{"formula": "Pt₂Mn", "sg": "Immm", "xc": "PBEsol+DMFT", "remark": "not the ground state", "largest screened d-shell local moment in the paramagnetic phase [μB]": 3.809, "largest equal-time local magnetic moment of any d shell [μB]": 3.937}
{"formula": "PdCo₃Ni₂", "sg": "P-6m2", "case": "(11-20) in-plane biaxial strain of -1.5%, no out-of-plane cell relaxation", "xc": "PBEsol+DMFT", "largest screened d-shell local moment in the paramagnetic phase [μB]": 1.195, "largest equal-time local magnetic moment of any d shell [μB]": 1.739, "m*/m_band": 2.697}